Computed values

compound, space group, case, functional, energy relative to the unstrained cell [meV/atom], "mean in-plane stress, positive in tension [GPa]"
VO2, "I4/mmm, No. 139", ε_biax = -0.5% in the (100) plane, MACE-MPA-0 (machine-learned potential), 0.190, -0.240
In4AlP2Sb3, "Imm2, No. 44", ε_biax = +1% in the (001) plane, MACE-MPA-0 (machine-learned potential), 1.058, 0.553
In4PAsSb2, "Cm, No. 8", ε_biax = +3% in the (001) plane, DFT (PBEsol), 12.68, 2.177
monoclinic InGaO3, C2/m, -1.6% biaxial strain in the (001) plane, PET-OMAD-S (machine-learned potential), 5.517, -4.435